Simulation summary

Within r2SCAN-D4/SMD//B3LYP-D4 with no outer waters, the aqueous conversion of [Ta(C2O4)(OH)4]⁻ (distorted octahedral, singlet, ligand bound by 2 carboxyl O) to [TaO(C2O4)(OH)2(H2O)]⁻ (octahedral, singlet, ligand bound by 2 carboxyl O) (balanced by liquid water; ligand, in any protonation state: oxalate) (remark: not checked against measurements) is found to have a standard Gibbs energy change at 25 °C of 6.1 kJ/mol.
an N vacancy near the Si3N4/polar-GaN interfaces (3.3 Å inside GaN from its N-polar (000-1) interface with Si3N4 (interface 2), bonded to 4 Ga) was studied in TASK (remark: one site in one model; shallow levels aren't counted), where its stable charge with the Fermi level at the VBM of GaN equals 3 e and its stable charge with the Fermi level at the CBM of GaN equals -1 e.
Within LC-ωPBE-D3(BJ)/SMD//B3LYP-D4 with no outer waters, the aqueous conversion of [In(C4H4O6)(H2O)4]⁺ (octahedral, singlet, ligand bound by 1 alcohol O and 1 carboxyl O, protonated at alcohol O and carboxyl O) to [In(C4H5O6)(OH)(H2O)4]⁺ (octahedral, singlet, ligand bound by 1 carboxyl O, protonated at alcohol O ×2 and carboxyl O) (balanced by liquid water; ligand, in any protonation state: L-tartrate) (remark: not checked against measurements) is found to have a standard Gibbs energy change at 25 °C of 21.9 kJ/mol.
Within HSE06-D3(BJ)//r2SCAN+rVV10, the etch step (*Si)2SiCl2 + HCl(g) → (*Si)SiCl3 + *SiH (HCl breaking the Si-Si back bond; once the site has reacted with 1 HCl) on Si(111), with one Cl on each top Si atom (1.15 nm² cell) (remark: not checked against measurements; includes the strain of a crowded layer) is found to have an adsorption energy before reaction (negative if bound) of -0.17 eV and a reaction energy (from the separated reactants to the product) of 0.24 eV.